- Ba2SnO4 (barium orthostannate) (No. 55): rigid-ion Morse (force field) (remark: doubtful: it relaxed to a cell whose proportions differ from the given one's by over 8%) frequency of the lowest Γ-point optical mode (negative values denote imaginary frequencies) 62.34 cm-1
- Ba2Sr3Pd (No. 71), (001) in-plane biaxial strain of -2.4%, no out-of-plane cell relaxation: DFT-r2SCAN (remark: without LO-TO splitting) highest optical phonon frequency at Γ 153 cm-1
- Pb2CuO2F2 (No. 139): DFT-HSE06 (remark: without LO-TO splitting) highest optical phonon frequency at Γ 592 cm-1
- NaCdGaTe3 (No. 8): DFT-PBEsol volumetric mass density 4.746 g/cc, avg. NN distance rNN 2.702 Å, cell parameter a 15.24 Å, b 4.417 Å, lattice constant c 6.806 Å, β (conventional cell) 116.1 °
- Sc3Ru2Al (No. 123): optPBE-vdW computed electronic band gap 0.00 eV
- Mg2YAg3 (No. 123): r2SCAN+SOC N(E) within ~0.2 eV of EF 0.458 states/eV per atom
- CuGa3P2Se2 (No. 115): DFT-r2SCAN (remark: without LO-TO splitting) highest optical phonon frequency at Γ 373 cm-1
- CaMgPd2Si2 (No. 164): PET-OMAD-S (machine-learned potential) enthalpy of formation -0.72 eV per atom
- Ge2RuNbO6 (R3): vdW-DF2 enthalpy of formation -1.91 eV per atom
- LaScAu2Ga2 (No. 12): DFT-PBEsol atomic volume 20.5 A^3/atom
- TiV2 (No. 65): DFT-HSE06 enthalpy of formation 0.06 eV per atom
- Sc5AgSe8 (F-43m): DFT-PBEsol atomic volume 24.5 A^3/atom